compound	case	functional	remark	result
CH2CH2CHCHCH ring adsorbed on Co/Si-terminated CoSi2(110)	-	optB88-vdW//rev-vdW-DF2	the same calculation in rev-vdW-DF2 missed its lab check	formation energy (against CH4(g) and H2(g)) 4.22 eV
interstitial oxygen in amorphous In2O3	at a site where it rests at charge 0 as a peroxide ion, with O bonded to In at 2.13 Å, and O bonded to In at 2.11 Å, In at 2.17 Å, Fermi level at the conduction band minimum, against ½O2	r2SCAN meta-GGA	a learned potential made the glass; not checked against measurements, and a related check on crystals missed; one site in one model	formation energy (charge 0) 0.76 eV
SiClCH3/Co(0001)	-	RPBE//rev-vdW-DF2	the same calculation in rev-vdW-DF2 missed its lab check	formation energy (against CH4(g), SiH4(g), HCl(g) and H2(g)) -0.87 eV
Mo(CH3)/Mo(110)	-	r²SCAN+rVV10//rev-vdW-DF2	the same calculation in rev-vdW-DF2 missed its lab check	formation energy (against Mo(s), CH4(g) and H2(g)) 1.40 eV
CNC(CH2)NC adsorbed on Co/Si-terminated CoSi(100)	-	r²SCAN+rVV10//rev-vdW-DF2	the same calculation in rev-vdW-DF2 missed its lab check; the slab's lower magnetic state isn't used	formation energy (against CH4(g), NH3(g) and H2(g)) 7.51 eV
F on O's site in amorphous InGaZnO4	at an O site originally bonded to Zn at 1.92 Å, Zn at 1.95 Å, In at 2.09 Å, Zn at 2.22 Å, Fermi level at the conduction band minimum, against ½F2 and ½O2	HISS	a learned potential made the glass; not checked against measurements; one site in one model	formation energy (charge +1) -0.81 eV
CH2C on Ir(111) with 3.9 preadsorbed I atoms per nm²	1.03 nm² of surface per periodic cell	optB88-vdW//rev-vdW-DF2	the same calculation in rev-vdW-DF2 missed its lab check on clean surfaces	formation energy (against CH4(g) and H2(g)) 1.82 eV; change in adsorption energy from the clean surface (positive if weaker) 0.39 eV
SiClI adsorbed on Si-terminated ZrSi2(021) (axes c < a < b)	-	r²SCAN+rVV10//rev-vdW-DF2	the same calculation in rev-vdW-DF2 missed its lab check	formation energy (against HCl(g), SiH4(g), HI(g) and H2(g)) -2.67 eV
CH3CNHC adsorbed on Ru(10-15)	-	r²SCAN+rVV10//rev-vdW-DF2	the same calculation in rev-vdW-DF2 missed its lab check	formation energy (against CH4(g), NH3(g) and H2(g)) 2.39 eV
CF adsorbed on W(110)	-	RPBE//rev-vdW-DF2	the same calculation in rev-vdW-DF2 missed its lab check	formation energy (against CH4(g), HF(g) and H2(g)) 1.31 eV
Al(N(CH3)2)Cl adsorbed on Al-terminated θ-CuAl2(001)	-	rev-vdW-DF2	this method missed its lab check	formation energy (against Al(s), CH4(g), NH3(g), HCl(g) and H2(g)) -1.18 eV
N on O's site in amorphous In-Zn oxide (In:Zn = 5:1)	mean over sites, Fermi level at the conduction band minimum, against ½N2 and ½O2	HISS	a learned potential made the glass; not checked against measurements, and a related check on crystals missed; a single hole may be bound too weakly	formation energy (charge 0) 4.79 eV
Cl on O's site in amorphous In-Ga-Zn oxide (In:Ga:Zn = 2:1:1)	at an O site originally bonded to Ga at 1.84 Å, Zn at 1.86 Å, In at 2.14 Å, Fermi level at the conduction band minimum, against ½Cl2 and ½O2	HISS	a learned potential made the glass; not checked against measurements; one site in one model	formation energy (charge -1) 2.20 eV
interstitial molecular O2 in amorphous In-Ga-Zn-O with In:Ga:Zn of 1:2:1	at a site next to a void, relaxing in charge state 0 to triplet O2 with one O not bonded to any metal and the other bonded to Zn at 2.46 Å, Fermi level at the CBM, relative to O2 gas	DD-PBE0	a learned potential made the glass; not checked against measurements, and a related check on crystals missed; without dispersion; one site in one model	formation energy (charge 0) 0.64 eV; formation energy (charge -1) -0.36 eV; formation energy (charge -2) -1.41 eV
Rh(CH2CHCHCH)Cp adsorbed on Rh(111)	-	r²SCAN+rVV10//rev-vdW-DF2	the same calculation in rev-vdW-DF2 missed its lab check; the slab's lower magnetic state isn't used	formation energy (against Rh(s), CH4(g) and H2(g)) 8.74 eV
Ta(CO)2 adsorbed on Al-terminated Al3Ta(110)	-	r²SCAN+rVV10//rev-vdW-DF2	the same calculation in rev-vdW-DF2 missed its lab check	formation energy (against Ta(s), CH4(g), H2O(g) and H2(g)) 4.23 eV
self-trapped holes (a peroxide at charge +2) in amorphous In-Ga oxide (In:Ga = 1:2)	on atoms within a few Å of an O site at the top of the valence band, originally bonded to Ga at 1.84 Å, Ga at 1.87 Å, Ga at 1.89 Å, Fermi level at the conduction band minimum, against the perfect film	HSE06 hybrid DFT	a learned potential made the glass; not checked against measurements, and a related check on crystals missed; one site in one model	formation energy (charge +2) 3.98 eV
adsorbed cyclo-C(CH2)CCHCHCH on the (111) surface of platinum	-	r²SCAN+rVV10//rev-vdW-DF2	the same calculation in rev-vdW-DF2 missed its lab check	formation energy (against CH4(g) and H2(g)) 6.20 eV
CH3C adsorbed on Si-terminated NiSi2(111)	-	RPBE//rev-vdW-DF2	the same calculation in rev-vdW-DF2 missed its lab check	formation energy (against CH4(g) and H2(g)) 3.09 eV
interstitial molecular N2 in amorphous In-Ga-Zn-O with In:Ga:Zn of 5:1:6	at a site beside a void where it rests at charge 0 as an N2 molecule, with N bonded to Zn at 2.42 Å, and N bonded to Zn at 2.31 Å, Fermi level at the conduction band minimum, against N2 gas	DD-PBE0	a learned potential made the glass; not checked against measurements; without dispersion; one site in one model	formation energy (charge 0) 1.59 eV
amorphous gallium zinc oxide (Ga:Zn = 2:1 in atomic ratio) with interstitial fluorine	at a site where it rests at charge -1 as a fluoride ion, with F bonded to Ga at 1.87 Å, Fermi level at the conduction band minimum, against ½F2	HSE06 (relaxed in HSE06)	a learned potential made the glass; not checked against measurements; one site in one model	formation energy (charge -1) -3.58 eV
isolated surface vacancy on fcc-Al(111)	larger 150-site slab cell, bulk-terminated surface	RPBE	not checked against measurements	formation energy (against the bulk) 0.44 eV
CHNC(CH3)NC adsorbed on Ni(111)	-	RPBE//rev-vdW-DF2	the same calculation in rev-vdW-DF2 missed its lab check	formation energy (against CH4(g), NH3(g) and H2(g)) 7.07 eV
interstitial O in amorphous In-Zn oxide (In:Zn = 1:2)	at a site where it rests at charge 0 as a peroxide ion, with O bonded to Zn at 1.97 Å, Zn at 2.08 Å, and O bonded to In at 2.13 Å, In at 2.23 Å, Zn at 2.42 Å, Fermi level at the conduction band minimum, against ½O2	HSE06 hybrid DFT	a learned potential made the glass; not checked against measurements, and a related check on crystals missed; one site in one model	formation energy (charge 0) 1.14 eV; formation energy (charge -2) 0.36 eV
surface-bound CH on (10-11)-oriented hexagonal MoSi2 with silicon termination	-	optB88-vdW//rev-vdW-DF2	the same calculation in rev-vdW-DF2 missed its lab check	formation energy (against CH4(g) and H2(g)) 1.01 eV
TiCl2 on the Si-terminated C49-TiSi2(021) surface (a < c < b)	-	RPBE//rev-vdW-DF2	the same calculation in rev-vdW-DF2 missed its lab check	formation energy (against Ti(s), HCl(g) and H2(g)) -3.09 eV
CH3C(CH)OH/Cu(111)	-	rev-vdW-DF2	this method missed its lab check	formation energy (against CH4(g), H2O(g) and H2(g)) 3.42 eV
interstitial F in amorphous In-Ga-Zn oxide (In:Ga:Zn = 1:1:4)	at a site where it rests at charge -1 as a fluoride ion, with F bonded to Zn at 1.96 Å, Zn at 2.03 Å, Fermi level at the conduction band minimum, against ½F2	r2SCAN meta-GGA	a learned potential made the glass; not checked against measurements; one site in one model	formation energy (charge -1) -3.07 eV
F on O's site in amorphous In-Ga-Zn oxide (In:Ga:Zn = 1:4:1)	at an O site originally bonded to Ga at 1.83 Å, Ga at 1.87 Å, In at 2.25 Å, Fermi level at the conduction band minimum, against ½F2 and ½O2	HSE06 (relaxed in HSE06)	a learned potential made the glass; not checked against measurements; one site in one model	formation energy (charge +1) -0.18 eV
CH3CH2CH2CH2 adsorbed on Al/Ir-terminated IrAl(110)	-	optB88-vdW//rev-vdW-DF2	the same calculation in rev-vdW-DF2 missed its lab check	formation energy (against CH4(g) and H2(g)) 2.02 eV
PH(ads) on CoAl(110) with Al/Co termination	-	RPBE//rev-vdW-DF2	the same calculation in rev-vdW-DF2 missed its lab check	formation energy (against PH3(g) and H2(g)) -1.14 eV
Mo/N-terminated β-Mo2N(001) with adsorbed MoO2(NH2)Cl	-	RPBE//rev-vdW-DF2	the same calculation in rev-vdW-DF2 missed its lab check	formation energy (against Mo(s), HCl(g), NH3(g), H2O(g) and H2(g)) -3.81 eV